Computed values

Sr2ScNbO6 (P4/mmm, no. 123) by DFT (PBE) (remark: doubtful: it includes the strain energy of another functional's geometry) -> E_form -3.07 eV atom⁻¹
TaSi2C3 (P3m1), -1.5% uniaxial strain along [0001] by DFT (PBEsol) -> cell parameter a 3.167 angstrom, length of lattice vector c 7.925 angstrom, ρ 6.591 g/cm3, mean nearest-neighbour distance 1.923 angstrom, distance from silicon to the closest atom in its first coordination shell 1.891 angstrom, longest Si–X distance (X = first-shell neighbor) 1.914 angstrom